Crystal & Space group & System & Theory & Remark & Result \\
\hline
TiTaPtAl3 & Amm2 & - & GGA-PBEsol & - & electronic density of states near the Fermi level (within about 0.2 eV) 0.470 states/eV per atom; G_Hill 74.15 GPa; Young's modulus (Voigt–Reuss–Hill average) 192.8 GPa; Poisson's ratio (Hill) 0.300; polycrystalline longitudinal elastic wave velocity v_l 5.351 km/s; shear sound speed (polycrystalline) 2.860 km/s \\
Rh2NiAl4 & R-3m & - & TASK & - & electronic density of states near the Fermi level (within about 0.2 eV) 0.246 states/eV per atom \\
YbAu3 & Pmmn & (001) surface, 10.4 Å film & MS-PBEl & doubtful & electronic density of states near the Fermi level (within about 0.2 eV) 0.317 states/eV per atom \\
NiAs-type TiS(11-20) & - & 8.0 Å film & GGA-PBEsol & - & electronic density of states near the Fermi level (within about 0.2 eV) 0.816 states/eV per atom \\
Ba2Cu3O5 & Cmmm & - & optPBE-vdW & - & electronic density of states near the Fermi level (within about 0.2 eV) 0.337 states/eV per atom \\
LaAlGe2 & - & (001) surface slab, about 7 Å thick (on the ordered crystal's own axes) & GGA-PBEsol & - & electronic density of states near the Fermi level (within about 0.2 eV) 0.354 states/eV per atom \\
La2Ni3Si2(0 0 1) & C2/m & 11.9 Å film & HSE & - & electronic density of states near the Fermi level (within about 0.2 eV) 0.476 states/eV per atom \\
Ta4Mn(1 1 0) & I4/m & 5.1 Å film & GGA-PBEsol & - & electronic density of states near the Fermi level (within about 0.2 eV) 1.166 states/eV per atom \\
Sr3Cu2Ga7(1 0 0) & C2/m & 13.7 Å film & GGA-PBEsol & doubtful & electronic density of states near the Fermi level (within about 0.2 eV) 0.408 states/eV per atom \\
Ir3InAl2(1 1 0) & P4/mmm & 6.3 Å film & GGA-PBEsol & - & electronic density of states near the Fermi level (within about 0.2 eV) 0.685 states/eV per atom \\
YTi2Rh3 & P4/mmm & - & LDA & - & electronic density of states near the Fermi level (within about 0.2 eV) 0.745 states/eV per atom \\
Rh3Si(1 0 1) & I4/mcm & 4.3 Å film & MS1 & - & electronic density of states near the Fermi level (within about 0.2 eV) 1.145 states/eV per atom \\
La2AgF8(0 1 0) & C2/m & 16.9 Å film & r2SCAN+SOC & - & electronic density of states near the Fermi level (within about 0.2 eV) 0.439 states/eV per atom \\
Zr2GaC(11-20) & R-3m & 4.9 Å film & GGA-PBEsol & - & electronic density of states near the Fermi level (within about 0.2 eV) 0.749 states/eV per atom \\
Fe4Pd4Ni5 & - & (100) surface slab, about 9 Å thick (on the ordered crystal's own axes), with Co for the outermost Fe & HSE & doubtful: the cells may be in different spin or electronic states, so their differences needn't come from the stated change & electronic density of states near the Fermi level (within about 0.2 eV) 0.224 states/eV per atom; DOS spin polarization near E_F -37.08 % \\
CaFeO3 & Pnma & (100) surface, 7.9 Å film & GGA-PBEsol & - & electronic density of states near the Fermi level (within about 0.2 eV) 0.304 states/eV per atom; DOS spin polarization near E_F -50.33 %; maximum atom-resolved spin moment 2.632 Bohr magnetons \\
VWCr2 & Fm-3m & (110) surface, 8.3 Å film & r2SCAN+rVV10 & - & electronic density of states near the Fermi level (within about 0.2 eV) 0.830 states/eV per atom \\
ZrCo4Ge6 & I-42m & (001) surface, 12.8 Å film & GGA-PBEsol & - & electronic density of states near the Fermi level (within about 0.2 eV) 0.452 states/eV per atom \\
Pt2Ag & - & (11-20) surface slab, about 12 Å thick ({110} on the underlying cubic axes), with Au for the outermost Ag & rev-vdW-DF2 & - & electronic density of states near the Fermi level (within about 0.2 eV) 1.175 states/eV per atom \\
TiAuAl(11-20) & P63/mmc & 4.4 Å film & HSE & - & electronic density of states near the Fermi level (within about 0.2 eV) 0.782 states/eV per atom \\
Sr2CoPtO6(1 0 0) & I4/m & 7.9 Å film & HSE & doubtful: the run may have ended in a false, metastable or unconverged electronic or spin state & electronic density of states near the Fermi level (within about 0.2 eV) 0.086 states/eV per atom; DOS spin polarization near E_F 99.98 % \\
Sc2SbBi(0 1 0) & Pbcm & 10.8 Å film & r2SCAN+SOC & - & electronic density of states near the Fermi level (within about 0.2 eV) 0.196 states/eV per atom \\
CeRuSn(0 0 1) & C2/m & 14.4 Å film & HSE & - & electronic density of states near the Fermi level (within about 0.2 eV) 0.387 states/eV per atom \\
TaW2S3Se3 & Cm & sheet, 1 layer & HSE06+D3(BJ) & - & electronic density of states near the Fermi level (within about 0.2 eV) 0.238 states/eV per atom \\
Y3CoAl3Sn2(10-10) & P-62m & 18.6 Å film & rMS-RPBEl & - & electronic density of states near the Fermi level (within about 0.2 eV) 0.391 states/eV per atom \\
Ru3CuAl8(0 1 0) & Immm & 8.3 Å film & r²SCAN & - & electronic density of states near the Fermi level (within about 0.2 eV) 0.276 states/eV per atom \\
ScIrCoSn(1 1 0) & F-43m & 8.9 Å film & GGA-PBEsol & - & electronic density of states near the Fermi level (within about 0.2 eV) 0.497 states/eV per atom; DOS spin polarization near E_F 22.69 %; maximum atom-resolved spin moment 0.679 Bohr magnetons \\
AmP & Fm-3m & (001) surface, 16.8 Å film & GGA-PBEsol & doubtful & electronic density of states near the Fermi level (within about 0.2 eV) 1.547 states/eV per atom \\
Hf2ZnC & P63/mmc & - & GGA-PBEsol & - & electronic density of states near the Fermi level (within about 0.2 eV) 0.592 states/eV per atom; G_Hill 69.14 GPa; Young's modulus (Voigt–Reuss–Hill average) 176.6 GPa; elastic stiffness constant C11 273.9 GPa; elastic stiffness constant C12 94.43 GPa; elastic stiffness constant C13 62.07 GPa \\
Cu4ZnAl(0 1 0) & C2/m & 5.2 Å film & LDA & - & electronic density of states near the Fermi level (within about 0.2 eV) 0.319 states/eV per atom \\
Fe2Pd6Cu(0 0 1) & Fmmm & 11.6 Å film & HSE & - & electronic density of states near the Fermi level (within about 0.2 eV) 0.303 states/eV per atom; DOS spin polarization near E_F -39.02 %; maximum atom-resolved spin moment 3.866 Bohr magnetons \\
ScTi3In3(10-10) & P63/m & 14.2 Å film & GGA-PBEsol & - & electronic density of states near the Fermi level (within about 0.2 eV) 1.210 states/eV per atom \\